Computed values

Cu2Ge2Tm [I4/mmm, no. 139] was studied in r2SCAN, where its closest Cu–Ge contact distance equals 2.41 Å and its closest Tm–Ge contact distance equals 3.07 Å.
Ag2Au3Pd3 [Immm, no. 71] was studied in r2SCAN, where its closest Pd–Au contact distance equals 2.83 Å and its smallest silver–silver separation d_min equals 2.84 Å.
Within r2SCAN, MoGeSi [P4/nmm] is found to have a smallest silicon–silicon separation d_min of 2.42 Å, a closest Mo–Si contact distance of 2.55 Å and a closest Mo–Ge contact distance of 2.68 Å.
Within r2SCAN, La8PdSn2 [C2/m] is found to have a closest La–Pd contact distance of 3.07 Å and a closest La–Sn contact distance of 3.31 Å.
Within r2SCAN+rVV10, Cs2Rb3InI6 [C2/m] is found to have a closest In–I contact distance of 3.57 Å, a closest Rb–I contact distance of 3.60 Å and a closest Cs–I contact distance of 3.77 Å.
AgGaSr [P-6m2, no. 187] was studied in r2SCAN, where its closest Ag–Ga contact distance equals 2.67 Å and its closest Sr–Ag contact distance equals 3.39 Å.
FeNi6Pt [P4/mmm, no. 123] was studied in r2SCAN, where its smallest nickel–nickel separation d_min equals 2.47 Å, its closest Fe–Ni contact distance equals 2.48 Å and its closest Ni–Pt contact distance equals 2.54 Å.
Al2Ni [I4/mmm, no. 139] was studied in r2SCAN, where its closest Ni–Al contact distance equals 2.40 Å.
Within r2SCAN, NiP2Ru3 [Pmc21, no. 26] is found to have a closest Ru–P contact distance of 2.24 Å and a closest Ni–P contact distance of 2.28 Å.
Pb3TeO4I2 [Amm2] was studied in r2SCAN, where its closest Te–O contact distance equals 2.01 Å, its closest Pb–O contact distance equals 2.43 Å and its closest Pb–I contact distance equals 3.49 Å.
Ir4Ni5 [I4/mmm, no. 139] was studied in r2SCAN, where its smallest nickel–nickel separation d_min equals 2.56 Å and its closest Ni–Ir contact distance equals 2.58 Å.
Within r2SCAN+rVV10, AuCsPaS3 [Cmcm, no. 63] is found to have a closest Au–S contact distance of 2.42 Å, a closest Pa–S contact distance of 2.75 Å and a closest Cs–S contact distance of 3.50 Å.
Within r2SCAN, AgF6KTi [P312, no. 149] is found to have a closest Ti–F contact distance of 1.88 Å, a closest Ag–F contact distance of 2.44 Å and a closest K–F contact distance of 2.68 Å.
GeLi2Te4Zr [P2/m, no. 10] was studied in r2SCAN+rVV10, where its closest Zr–Te contact distance equals 2.89 Å, its closest Ge–Te contact distance equals 2.92 Å and its closest Li–Te contact distance equals 2.98 Å.
Cl8Li2Mn3 [Cmce, no. 64] was studied in r2SCAN+U, where its closest Li–Cl contact distance equals 2.36 Å and its closest Mn–Cl contact distance equals 2.50 Å.
GeK2O15Si6 [Cc, no. 9] was studied in r2SCAN, where its closest Si–O contact distance equals 1.58 Å, its closest Ge–O contact distance equals 1.86 Å and its closest K–O contact distance equals 2.66 Å.
Within r2SCAN, Hf2RuAu [P4/mmm] is found to have a closest Hf–Ru contact distance of 2.80 Å and a closest Hf–Au contact distance of 2.95 Å.
Within r2SCAN, Al8CaFe4 [I4/mmm, no. 139] is found to have a smallest iron–iron separation d_min of 2.52 Å, a closest Fe–Al contact distance of 2.53 Å and a closest Ca–Al contact distance of 2.96 Å.
Tl3DySb2S6 [C2/m] was studied in r2SCAN+rVV10, where its closest Dy–S contact distance equals 2.74 Å, its closest Sb–S contact distance equals 2.75 Å and its closest Tl–S contact distance equals 3.18 Å.
Within r2SCAN+rVV10, AsSn5Te4 [I4/mmm, no. 139] is found to have a closest Sn–As contact distance of 2.82 Å and a closest Sn–Te contact distance of 3.10 Å.
Within r2SCAN, Ag2LaSn [P63/mmc, no. 194] is found to have a closest Ag–Sn contact distance of 2.92 Å and a closest La–Ag contact distance of 3.16 Å.
Within r2SCAN, Mg2NiIr3Sn4 [P-4m2] is found to have a closest Ir–Sn contact distance of 2.59 Å, a closest Ni–Sn contact distance of 2.59 Å and a closest Mg–Ir contact distance of 3.10 Å.
Within r2SCAN, Cs2ZrGe2O7 [C2/c] is found to have a closest Ge–O contact distance of 1.74 Å, a closest Zr–O contact distance of 2.08 Å and a closest Cs–O contact distance of 3.06 Å.
Within r2SCAN, NbTa2Ti6 [Ibam, no. 72] is found to have a smallest tantalum–tantalum separation d_min of 2.74 Å, a smallest titanium–titanium separation d_min of 2.76 Å and a closest Ti–Nb contact distance of 2.80 Å.
Within r2SCAN+U, CrCu2InO4 [P-3m1, no. 164] is found to have a closest Cu–O contact distance of 1.82 Å, a closest Cr–O contact distance of 2.04 Å and a closest In–O contact distance of 2.14 Å.
Y2ScAg2 [P4/mbm] was studied in r2SCAN, where its smallest silver–silver separation d_min equals 2.95 Å, its closest Y–Ag contact distance equals 3.00 Å and its closest Sc–Ag contact distance equals 3.19 Å.
C13H13OP [Pc, no. 7] was studied in r2SCAN+rVV10, where its closest C–H contact distance equals 1.08 Å, its smallest carbon–carbon separation d_min equals 1.39 Å, its closest H–P contact distance equals 1.42 Å and its closest P–O contact distance equals 1.50 Å.
Within r2SCAN, HfK2S6Zr2 [C2/m, no. 12] is found to have a closest Hf–S contact distance of 2.56 Å, a closest Zr–S contact distance of 2.60 Å and a closest K–S contact distance of 3.13 Å.
Within r2SCAN+U, PrMoO4 [C2/c] is found to have a closest Mo–O contact distance of 1.85 Å and a closest Pr–O contact distance of 2.42 Å.
C24H20AsI [I-4, no. 82] was studied in r2SCAN+rVV10, where its closest C–H contact distance equals 1.08 Å, its smallest carbon–carbon separation d_min equals 1.39 Å, its closest C–As contact distance equals 1.91 Å and its closest H–I contact distance equals 3.42 Å.
Ga3NbPd12 [P4/mmm, no. 123] was studied in r2SCAN, where its closest Pd–Ga contact distance equals 2.67 Å, its closest Nb–Pd contact distance equals 2.75 Å and its smallest palladium–palladium separation d_min equals 2.75 Å.
C2Lu2Re [Pnma, no. 62] was studied in r2SCAN, where its closest Re–C contact distance equals 1.92 Å and its closest Lu–C contact distance equals 2.43 Å.